- SbSe4I [C2/m]: vdW-DF-cx total magnetic moment per atom 0.0 μB per atom
- Au3Zn [Cmce]: r2SCAN root-mean-square Fermi speed ⟨v_F²⟩^(1/2) 8.99 10⁵ m/s, plasma frequency for light polarized along a 4.86 eV, plasma energy along the b direction 5.18 eV, c-axis plasma frequency 5.16 eV